Computed values

beta-beryllium monoxide (uniaxially strained by +4.5% along [100]) was studied in r2SCAN+D3(BJ), where its static ε_r equals 7.0. As measured, unstrained BeO (P63mc) has a static permittivity of 6.8 (ceramic, at 1 MHz). Within HSE06 hybrid DFT, orthorhombic MgZnGeO4 [Cmc21] (remark: doubtful: it includes the strain energy of another functional's geometry) is found to have a mixing energy relative to Mg2GeO4 and Zn2GeO4 in the Cmc21 structure of -0.854 meV atom⁻¹. Within r2SCAN meta-GGA, tetragonal Ca3Ag2Ge [P4/mmm] is found to have a volume per atom of 24.5 Å³ per atom. Within MS1, cubic Ca6SnO8 [Fm-3m] (remark: doubtful) is found to have a hole conductivity effective mass (directional harmonic mean) of 2.987 m₀.